Calculated properties

Q: What does PET-OMat-S (machine-learned potential) give for CuO4Sr2 [I4/mmm] (uniaxial strain ε = +3% along [001])?
A: The energy relative to the unstrained cell is 5.712 meV/atom and the uniaxial stress, positive in tension is 4.145 GPa.

Task: estimate the PET-MAD-S 1.6 (machine-learned potential) result for ordered InP0.75As0.125Sb0.125 [Cm] (sheared by +2.25% between the [001] and [010] axes).
Answer: energy relative to the unstrained cell 1.422 meV/atom and shear stress 0.721 GPa

Q: What does PET-OMAD-S (machine-learned potential) give for a two-dimensional crystal of GeSe (-1.5% equibiaxial in-plane strain)?
A: The energy relative to the unstrained cell is 3.956 meV/atom and the mean in-plane stress, positive in tension is -1.099 N/m.

Q: What does PET-OMAD-S (machine-learned potential) give for 3R-CuInO2 (+2.25% biaxial strain in (11-20), no Poisson relaxation)?
A: The energy relative to the unstrained cell is 14.02 meV/atom and the mean in-plane stress, positive in tension is 6.976 GPa.

Task: estimate the Tersoff (force field) result for ordered Ge0.75Si0.25 [P-6m2] (uniaxial strain ε = +1% along [0001]).
Answer: energy relative to the unstrained cell 1.094 meV/atom and uniaxial stress, positive in tension 1.579 GPa

Task: estimate the PET-OMat-S (machine-learned potential) result for AlIn6Sb7 [R3] (biaxial ε∥ = -3.6%, (0001) plane).
Answer: energy relative to the unstrained cell 25.24 meV/atom and mean in-plane stress, positive in tension -3.321 GPa

Task: estimate the PBE+D3(BJ) result for Br2LuO2Sc [P4mm] (biaxial ε∥ = -3.6%, (001) plane).
Answer: energy relative to the unstrained cell 31.90 meV/atom and mean in-plane stress, positive in tension -7.984 GPa

Q: What does PBEsol give for CdZn2O3 [Cm] (+1.5% shear strain between [100] and [010])?
A: The energy relative to the unstrained cell is 0.246 meV/atom and the shear stress is 0.399 GPa.

Task: estimate the PBE+D3(BJ) result for 2H-WSe2 [P63/mmc] (+2% biaxial strain in the (0001) plane, other dimensions held).
Answer: energy relative to the unstrained cell 10.90 meV/atom and mean in-plane stress, positive in tension 4.411 GPa

Task: estimate the LAK result for Al2InP3 [P3m1] (+2% strain along the [1-100] axis, no transverse cell relaxation).
Answer: energy relative to the unstrained cell 4.063 meV/atom and uniaxial stress, positive in tension 2.913 GPa

Q: What does PBEsol give for O9Pb3Ti2Zr [P4mm] (biaxial ε∥ = -1%, (001) plane)?
A: The energy relative to the unstrained cell is 1.281 meV/atom and the mean in-plane stress, positive in tension is -1.519 GPa.

Q: What does PBEsol give for a two-dimensional crystal of OS2Sb2 (in-plane uniaxial ε = +4.8%, ⊥ shortest lattice translation, other dimensions kept constant)?
A: The energy relative to the unstrained cell is 6.915 meV/atom and the uniaxial stress, positive in tension is 1.050 N/m.